Simulation summary

crystal & symmetry & case & theory & ⟨δ⟩ relative to Ir metal [mm/s] \\
\hline
VIr5Ga4 & P4/mmm & 193Ir Mössbauer spectrum & r2SCAN & -0.53 \\
Ba$_{14}$Ir$_{3}$Au$_{6}$ & P3m1, No. 156 & 193Ir Mössbauer spectrum & r2SCAN & 2.82 \\